Computed values

* Ba1 Si1 in Cmcm, No. 63: r2SCAN meta-GGA optical reflectivity R at 450 nm 41 %, optical reflectivity R at 550 nm 37 %, optical reflectivity R at 633 nm 41 %, optical reflectivity R at 650 nm 41 %
* TaNbCrMn in P4mm: r2SCAN meta-GGA calculated energy gap including spin-orbit interaction 0.00 eV